DFT results

r2SCAN meta-GGA run on Sc2 Se1 [P63/mmc], S_Se center, 1 out of 8 finished: substitutional energy = -0.6 eV
r2SCAN+D3(BJ) run on ZnSnPSb [I212121], Se substituting for P, 1 in 8 finished: substitutional energy = 0.0 eV
PET-OMat-S+D3(BJ) (machine-learned potential) run on skippenite (Bi2Se2Te) [R-3m], Zn substituting for Bi, 1 in 14 finished: substitutional energy = 0.3 eV
r2SCAN+rVV10 run on antimony sulfide iodide [C2/m], Se_I center, 1 out of 12 finished: substitutional energy = 1.6 eV
r2SCAN meta-GGA run on Al2 Co5 Ir1 [Amm2], Pd_Ir center, 1 out of 4 finished: substitutional energy = 0.1 eV
DFT (PBEsol) run on Al2 In6 P5 Sb3 [Pm], Cd_In center (site 5 of 6), 1 out of 12 finished: substitutional energy = 0.2 eV
r2SCAN-L run on Ga8P7As [P3m1], Zn substituting for Ga (site 6 of 8), 1 in 24 (remark: doubtful: it includes the strain energy of another functional's geometry) finished: substitutional energy = 0.8 eV
PET-OMat-S (machine-learned potential) run on Al8 Si1 [I4/mmm], Tl_Al center (next to 10 Al and 2 Si), 1 out of 64 finished: substitutional energy = 1.5 eV
MACE-MPA-0 (machine-learned potential) run on Al1 Rh3 [I4/mmm], Pb_Al center, 1 out of 8 finished: substitutional energy = 2.4 eV
DFT-LDA run on lead metastannate [R-3], Sb_Sn center, 1 out of 8 (remark: doubtful: it includes the strain energy of another functional's geometry) finished: substitutional energy = 2.3 eV
HSE06 hybrid DFT run on Nb1 Pt2 [Immm], Ni_Pt center, 1 out of 18 (remark: doubtful: it includes the strain energy of another functional's geometry) finished: substitutional energy = 1.0 eV
r2SCAN+rVV10 run on Mo3 Se6 Ta1 Te2 [P3m1], Sc_Mo center (site 2 of 3), 1 out of 9 finished: substitutional energy = -1.0 eV
HSE06 hybrid DFT run on Sn1 Te3 [P4/mmm], Bi_Sn center, 1 out of 8 (remark: doubtful: it includes the strain energy of another functional's geometry) finished: substitutional energy = 0.3 eV
rVV10 run on In1 Si1 Te3 [P-31m], Ca_In center, 1 out of 6 finished: substitutional energy = -2.0 eV
MACE-MPA-0 (machine-learned potential) run on HfZr2SnSe8 [P-3m1], Ga substituting for Sn, 1 in 4 (remark: doubtful: it includes the strain energy of another functional's geometry) finished: substitutional energy = 0.2 eV
HSE06 hybrid DFT run on Au1 Ba2 Ge3 Pd4 [P-4m2], Zn_Au center, 1 out of 4 finished: substitutional energy = -0.4 eV